DFT results

Q: What does r2SCAN give for bismuth incorporated on the tellurium sublattice (next to 3 Hg and 1 Zn) in orthorhombic HgZnTe₂ (Pmn2₁, no. 31) (1-in-16 replacement)?
A: The lattice parameter a is 4.456 Å, the lattice constant b is 8.979 Å, the c is 6.376 Å, the ⟨dNN⟩ (dopant site, 4-fold coordination) is 2.763 Å and the atomic volume change ΔΩ/Ω0 is 0.315 %.

Task: estimate the PBEsol result for trigonal RbCrVCl₆(11-20) (P312, no. 149) (t_film = 12.4 Å).
Answer: EA 4.75 eV